When an O atom (bonded to 1 Ga and 3 Zn at 1.87 to 2.09 Å) (the lower in coupling of 2 such) in amorphous Ga-Zn mixed oxide with a molar Ga-to-Zn ratio of 1:5 (defect-free, quenched sample 4) is calculated with r2SCAN with semicore states (remark: such values missed their lab check; a learned potential made the glass), the ¹⁷O quadrupolar coupling constant C_Q is 2.22 MHz.
When an O atom (bonded to 2 Ga and 2 Zn; 3.75 Å from the defect) at interstitial H (charge -1; as a hydroxyl; nearest metals Zn at 2.2 Å, Zn at 2.4 Å, Ga at 2.5 Å, Ga at 3.0 Å and Ga at 3.0 Å) in amorphous Ga-Zn oxide (Ga:Zn = 1:1) is calculated with r2SCAN (remark: such values missed their lab check; a learned potential made the glass; metals trap two of the electrons; includes a lasting rearrangement of the glass; the sign means little, as η is near 1), the ¹⁷O quadrupolar coupling constant C_Q is -1.98 MHz and the asymmetry parameter η of the electric field gradient tensor is 0.97.
We ran r2SCAN on an O atom (bonded to 1 In and 2 Ga; 2.16 Å from the defect) at interstitial H (charge -1; as a hydroxyl; nearest metals Ga at 2.6 Å, Ga at 2.6 Å, Ga at 2.8 Å, Ga at 3.4 Å and Zn at 3.4 Å) in amorphous indium gallium zinc oxide with an atomic ratio of In:Ga:Zn = 2:3:1 (remark: such values missed their lab check; a learned potential made the glass; it may ionize in a larger cell; metals trap two of the electrons, and in HSE06 such forms are almost never as stable as charge +1) and found that its ¹⁷O quadrupolar coupling constant C_Q is 3.89 MHz and its asymmetry parameter η of the electric field gradient tensor is 0.59.
We ran r2SCAN on an O atom (bonded to 2 Ga and 1 Zn; 2.99 Å from the defect) at an O vacancy holding two H (charge 0; as two H on metals; the missing O was bonded to 1 In, 1 Ga and 1 Zn; nearest metals Ga at 1.7 Å, Zn at 2.0 Å, In at 2.6 Å, Zn at 3.0 Å and In at 3.6 Å) in amorphous InGaZnO4 of low density (5.24 g/cm³) (remark: such values missed their lab check; a learned potential made the glass; includes a lasting rearrangement of the glass) and found that its ¹⁷O quadrupolar coupling constant C_Q is 5.02 MHz and its asymmetry parameter η of the electric field gradient tensor is 0.48.